Task: estimate the PBEsol + spin-orbit coupling + Landauer transport result for the (20-21) twin boundary in WC-type WC (remark: the same calculation in r2SCAN missed its lab check on pure metals' clean boundaries).
Answer: specific resistance 10.7 fΩ m², mean electron reflection probability 74.9 % and Landauer conductance per area 0.06976 ×10¹⁵ S/m²

Task: estimate the r²SCAN + Landauer transport result for the Σ3 (11-1)/(-1-15)[1-10] asymmetric tilt grain boundary in rock-salt ZrN (remark: this method missed its lab check on pure metals' clean boundaries; a lower structure may exist; may not be converged).
Answer: specific resistance 1.90 fΩ m², mean electron reflection probability (incident from the (11-1) grain) 69.3 %, mean electron reflection probability (incident from the (-1-15) grain) 66.9 % and Landauer conductance per area 0.3583 ×10¹⁵ S/m²

Task: estimate the r²SCAN + Landauer transport result for the bcc Mo(110) / 4 atomic planes of bcc Ta(110) / bcc Mo(110) junction (listed from the bottom up, strained by up to 3.1%, close-packed rows parallel) (remark: this method missed its lab check on sharp joins of pure metals; an idealized interface).
Answer: specific resistance 0.760 fΩ m², mean electron reflection probability 46.1 % and Landauer conductance per area 0.6072 ×10¹⁵ S/m²

Task: estimate the r²SCAN + Landauer transport result for the asymmetrical tilt grain boundary Σ3 (331̄)/(1 1 13), rotation axis [11̄0], in fcc Rh (remark: this method missed its lab check).
Answer: specific resistance 0.299 fΩ m², mean electron reflection probability (incident from the (33-1) grain) 40.0 %, mean electron reflection probability (incident from the (1 1 13) grain) 42.2 % and Landauer conductance per area 1.373 ×10¹⁵ S/m²

Task: estimate the r²SCAN + Landauer transport result for the Al-rich 1/2[1 1̄ 1](1 1 1) APB in CsCl-type ScAl (remark: this method missed its lab check on pure metals' clean boundaries).
Answer: specific resistance 4.66 fΩ m², mean electron reflection probability 63.9 % and Landauer conductance per area 0.1371 ×10¹⁵ S/m²

Q: What does LAK + Landauer transport give for the (111) fcc Al / (110) C11b MoSi₂ heterojunction (listed from the bottom up, matched at 7:3 surface cells, strained by up to 2.5%, each crystal's close-packed rows turned from the last one's by 19°) (remark: the same calculation in r2SCAN missed its lab check on sharp joins of pure metals; an idealized interface; sensitive to the cell, as the crystal has few channels)?
A: The specific resistance is 9.99 fΩ m², the mean electron reflection probability (incident from the lower Al) is 94.9 %, the mean electron reflection probability (incident from the upper MoSi2) is 36.7 % and the Landauer conductance per area is 0.06589 ×10¹⁵ S/m².

Task: estimate the LAK + Landauer transport result for the Σ59 (7-13)[11-2] symmetric tilt grain boundary in CsCl-type RhAl (remark: the same calculation in r2SCAN missed its lab check on pure metals' clean boundaries).
Answer: specific resistance 4.06 fΩ m², mean electron reflection probability 63.4 % and Landauer conductance per area 0.1561 ×10¹⁵ S/m²

Q: What does PBEsol + Landauer transport give for the Σ67 (337)[1-10] symmetric tilt grain boundary in fluorite NiSi2 (remark: the same calculation in r2SCAN missed its lab check on pure metals' clean boundaries; a lower structure may exist; may depend on the cell's size)?
A: The specific resistance is 2.24 fΩ m², the mean electron reflection probability is 57.0 % and the Landauer conductance per area is 0.2542 ×10¹⁵ S/m².

Task: estimate the PBEsol + spin-orbit coupling + Landauer transport result for the (109)/[010] STGB in C11b WSi₂ (remark: the same calculation in r2SCAN missed its lab check on pure metals' clean boundaries; sensitive to the cell, as the crystal has few channels).
Answer: specific resistance 6.80 fΩ m², mean electron reflection probability 51.8 % and Landauer conductance per area 0.07616 ×10¹⁵ S/m²

Task: estimate the PBEsol + Landauer transport result for the a fault with a vector of about [0.25 -0.5 0.25], which began as the Al-rich antiphase boundary on (1 0 1) with displacement vector 1/2[1 -1 0] in L12 Al3Lu (remark: the same calculation in r2SCAN missed its lab check on pure metals' clean boundaries; it slid to another displacement vector as it relaxed).
Answer: specific resistance 0.805 fΩ m², mean electron reflection probability 32.6 % and Landauer conductance per area 0.4049 ×10¹⁵ S/m²

Q: What does r²SCAN + Landauer transport give for the bcc Mo(110) / Si-terminated fluorite NiSi2(111) junction (listed from the bottom up, matched at 15:8 surface cells, strained by up to 1.7%, each crystal's close-packed rows turned from the last one's by 5°) (remark: this method missed its lab check on sharp joins of pure metals; an idealized interface)?
A: The specific resistance is 2.22 fΩ m², the mean electron reflection probability (incident from the lower Mo) is 76.3 %, the mean electron reflection probability (incident from the upper NiSi2) is 48.4 % and the Landauer conductance per area is 0.2814 ×10¹⁵ S/m².

Q: What does r²SCAN + Landauer transport give for the body-centred cubic W(110) / H / body-centred cubic W(110) stack with H at 7 × 10¹⁴ cm⁻² (listed from the bottom up, close-packed rows parallel) (remark: this method missed its lab check on sharp joins of pure metals; an idealized interface)?
A: The specific resistance is 0.491 fΩ m², the mean electron reflection probability is 28.2 % and the Landauer conductance per area is 0.5746 ×10¹⁵ S/m².

Task: estimate the r²SCAN + Landauer transport result for the Σ33 (441)[1-10] symmetric tilt grain boundary in fcc Ag (remark: this method missed its lab check; a lower structure may exist; may depend on the cell's size).
Answer: specific resistance 0.199 fΩ m², mean electron reflection probability 15.2 % and Landauer conductance per area 0.7627 ×10¹⁵ S/m²

Q: What does r²SCAN + Landauer transport give for the Σ3 (111)[1-10] symmetric tilt grain boundary in rock-salt HfN (remark: this method missed its lab check on pure metals' clean boundaries; may not be converged)?
A: The specific resistance is 0.748 fΩ m², the mean electron reflection probability is 47.0 % and the Landauer conductance per area is 0.6286 ×10¹⁵ S/m².

Q: What does r²SCAN + Landauer transport give for the fcc Cu(111) / Pmmn Cu3Al(100) junction (listed from the bottom up, matched at 4:1 surface cells, strained by up to 1.1%, close-packed rows parallel) (remark: this method missed its lab check on sharp joins of pure metals; an idealized interface)?
A: The specific resistance is 0.268 fΩ m², the mean electron reflection probability (incident from the lower Cu) is 23.9 %, the mean electron reflection probability (incident from the upper Cu3Al) is 21.1 % and the Landauer conductance per area is 0.8409 ×10¹⁵ S/m².

Task: estimate the PBEsol + Landauer transport result for the Σ77 (645)[11-2] symmetric tilt grain boundary in fcc Al (remark: the same calculation in r2SCAN missed its lab check).
Answer: specific resistance 0.299 fΩ m², mean electron reflection probability 30.5 % and Landauer conductance per area 1.022 ×10¹⁵ S/m²

Task: estimate the LAK + Landauer transport result for the Σ41 (540)[001] symmetric tilt grain boundary in fcc Ir (remark: the same calculation in r2SCAN missed its lab check).
Answer: specific resistance 0.322 fΩ m², mean electron reflection probability 39.1 % and Landauer conductance per area 1.215 ×10¹⁵ S/m²

Task: estimate the LAK + Landauer transport result for the (213̄4) TB in hcp-Zr (remark: the same calculation in r2SCAN missed its lab check; may depend on the cell's size).
Answer: specific resistance 2.51 fΩ m², mean electron reflection probability 56.0 % and Landauer conductance per area 0.2232 ×10¹⁵ S/m²

Q: What does PBEsol + Landauer transport give for the bcc Mo(110)/melt-quenched W₅Si₃/bcc Mo(110) junction with a W₅Si₃ thickness of about 10 Å (the lowest in energy of 3 small samples, listed from the bottom up, close-packed rows parallel) (remark: the same calculation in r2SCAN missed its lab check on sharp joins of pure metals; a learned potential made the glass; the film is partly ordered)?
A: The specific resistance is 2.64 fΩ m², the mean electron reflection probability is 76.0 % and the Landauer conductance per area is 0.2877 ×10¹⁵ S/m².

Q: What does r²SCAN + Landauer transport give for the Σ13 (431)[-111] symmetric tilt grain boundary in bcc Nb (remark: this method missed its lab check)?
A: The specific resistance is 0.557 fΩ m², the mean electron reflection probability is 51.1 % and the Landauer conductance per area is 0.9171 ×10¹⁵ S/m².

Q: What does r²SCAN + Landauer transport give for the asymmetric 35.4° grain boundary (1 -4 1)/(-11 -4 5) (Σ27) in bcc Mo (remark: this method missed its lab check; a form of nearly equal energy has another resistance)?
A: The specific resistance is 0.945 fΩ m², the mean electron reflection probability (incident from the (1 -4 1) grain) is 53.9 %, the mean electron reflection probability (incident from the (-11 -4 5) grain) is 53.2 % and the Landauer conductance per area is 0.5666 ×10¹⁵ S/m².

Q: What does r²SCAN + Landauer transport give for the hcp-Ti(0001)/fcc-Ir(111) heterointerface (listed from the bottom up, matched at 13:16 surface cells, strained by up to 1.4%, each crystal's close-packed rows turned from the last one's by 14°) (remark: this method missed its lab check; an idealized interface; may not be converged)?
A: The specific resistance is 2.46 fΩ m², the mean electron reflection probability (incident from the lower Ti) is 56.8 %, the mean electron reflection probability (incident from the upper Ir) is 84.9 % and the Landauer conductance per area is 0.2881 ×10¹⁵ S/m².

Q: What does r²SCAN + Landauer transport give for the fcc Rh(111)/CsCl-type RuSi(110) interface (listed from the bottom up, matched at 15:8 surface cells, strained by up to 1.1%, close-packed rows parallel) (remark: this method missed its lab check on sharp joins of pure metals; an idealized interface; it has moments that may be an artifact)?
A: The specific resistance is 3.46 fΩ m², the mean electron reflection probability (incident from the lower Rh) is 90.8 %, the mean electron reflection probability (incident from the upper RuSi) is 49.2 % and the Landauer conductance per area is 0.2022 ×10¹⁵ S/m².

Task: estimate the LAK + Landauer transport result for the Σ67 (337)[1-10] symmetric tilt grain boundary in fcc Cu (remark: the same calculation in r2SCAN missed its lab check; a lower structure may exist; may depend on the cell's size; the boundary changed form in its last relaxation).
Answer: specific resistance 0.0960 fΩ m², mean electron reflection probability 9.78 % and Landauer conductance per area 1.019 ×10¹⁵ S/m²